First-principles data

At the binary-encounter-Bethe (BEB) theory on Hartree-Fock orbitals with an ωB97M-V threshold level, gaseous c-C2H4O (name: ethylene oxide) (remark: not checked against measurements) shows a position of the maximum in the electron ionisation cross-section of 83 eV.

According to r²SCAN+rVV10, the etch step HCl(g) → Cl (on 2 Ni) + H (on 1 Si) (HCl breaking its H-Cl bond) on pristine NiSi(010) (Pnma, b < a, c) (surface area of 1.13 nm² per cell) (remark: the surface is metastable, as it has a lower form) has a ZPE(TS) − ZPE(adsorbed state) of -0.03 eV, a zero-point energy correction to the transition-state energy, relative to the separated reactants of -0.02 eV, a zero-point energy change upon adsorption prior to reaction of 0.01 eV and a difference in zero-point vibrational energy between the product and the separated reactants of 0.05 eV.

At the ωB97M-V//r²SCAN+rVV10 with a CCSD(T) cluster correction level, the etch step (*NH)(*O)2SiF + H2O(g) → (*O)2SiF(OH) + *NH2 (H2O breaking the Si-N back bond; NH in place of one of the site's O neighbours) on α-cristobalite SiO2(101) with 4.9 Q3 silanols per nm² (surface area of 1.63 nm² per cell) (remark: not checked against measurements) shows an initial-state adsorption energy E_ads (negative values indicate binding) of -0.53 eV.

At the optB88-vdW//rev-vdW-DF2 level, CHCHCCCH2CHC* → CCHCH2CCCHC* + H* on Ir(111) (remark: not checked against measurements) shows a reaction energy with each species adsorbed separately of 0.34 eV.